crystal & case & functional & remark & result \\
\hline
bilayer of MoSSe (Se-Mo-S from the bottom) on WSe2 sliding from AbA BaB to AbA CbC stacking & bottom-up stacking notation, uppercase anions, strained into a commensurate 1×1 cell & optB86b-vdW & not checked against measurements; sensitive to the choice of valence shells & Eb per unit area between layers stacked AbA BaB 25.36 meV Å⁻²; activation barrier Ea for lateral sliding from the AbA BaB stacking order 29.13 meV per unit cell; energy barrier per unit area for sliding out of AbA BaB stacking 3.164 meV Å⁻²; energy barrier Eb for sliding away from the AbA CbC registry 2.73 meV per unit cell; peak shear stress between the layers on leaving the AbA BaB registry 646 MPa \\
amorphous InGaZnO₄ generated with a cooling rate of 270 K/ps & In atom (neighbours O at 2.16, 2.20, 2.21, 2.28 and 2.47 Å; H at 1.73 Å; nearest metal Zn at 2.81 Å; 1.73 Å from the defect) at an O vacancy holding two H (charge 0; as two H on metals; the missing O was bonded to 1 In, 1 Ga and 2 Zn; nearest metals Ga at 1.9 Å, Zn at 2.1 Å, Zn at 3.1 Å, In at 3.3 Å and In at 3.4 Å) & r²SCAN & such values missed their lab check, which had only other elements; a learned potential made the glass; includes a lasting rearrangement of the glass & ¹¹⁵In C_Q -394 MHz; quadrupolar asymmetry 0.76 \\
gas-phase reaction Ir(CH2CHCHCH2)Cp → Ir(CH2CHCHCH)Cp + H & - & ωB97M(2)//PBE0-D3(BJ) & not checked against measurements & enthalpy of reaction at 298 K 415.1 kJ/mol \\
the aqueous cleavage of the Si-N bond of Si(OSiH3)2(NH2)-NHSiH3 (a cluster model of silicon oxynitride) by water & 3 further explicit waters, in pure water, associative path & ωB97M-V/SMD//B3LYP-D4 & this method missed its lab check; the change with temperature is unreliable; ωB97M-V's Si-N barriers are far below those from measured etch rates & Gibbs free energy barrier at 80 °C (largest rise from the reactants or any preceding minimum) 99.0 kJ/mol; log10 of the reaction rate per bond in 1/s from the Eyring equation for pure water at 80 °C -1.8; Gibbs free energy barrier at 160 °C (largest rise from the reactants or any preceding minimum) 116.8 kJ/mol; log10 of the reaction rate per bond in 1/s from the Eyring equation for pure water at 160 °C -1.1 \\
(001) surface of CuCl₂ & reaction Cu* + 2 Cl* + 2 Hhfac(g) → Cu vacancy + Cu(hfac)2(g) + 2 HCl(g) at a top Cu atom (originally bonded to 4 Cl), 1.67 nm² surface cell & r²SCAN+rVV10 & this method missed its lab check on which materials etch; a lower magnetic state may exist & net reaction energy per atom removed 2.86 eV \\
gaseous Zn(allyl) & name: (allyl)zinc & ωB97M-V//ωB97X-D3(BJ) & - & C(2p) character of the attached electron's orbital at the anion's equilibrium geometry 50 %; Zn(4s) character of the attached electron's orbital at the anion's equilibrium geometry 36 %; weight of the relaxed anion's excess-electron orbital outside the span of the occupied free-atom shells 11 %; RMS orbital radius of the additional electron in the relaxed negative ion 2.5 Å \\
first transition state in the aqueous cleavage of the Si-C bond of Si(OH)3-CH2SiH3 (a cluster model of SiC or SiCO) by HF2⁻ & 1 further explicit water, etchant at 1 mol/L, associative path; at this point: Si-F forms & B3LYP-D4/C-PCM & - & Si–C(leaving group) distance 1.865 Å; magnitude of the imaginary wavenumber 141 cm-1; d(Si–F) of the forming bond 2.144 Å; ∠(incoming group···central atom–leaving group) 85 degrees \\
alpha-cristobalite SiO₂ (101) surface carrying 4.9 × 10¹⁴ single silanols/cm² & band of the C-C stretch of CH bonded to two C and Hf (2 modes per cell) at the reacting site after the step O-H* + HfCp(NMe2)3 → O-Hf(C5H5)(NMe2)2* + HNMe2, cell area 1.6 nm² & rev-vdW-DF2 & such values missed their lab check in r2SCAN+rVV10; the product may have lower forms & intensity-weighted centroid of the harmonic frequencies 1364 cm-1 \\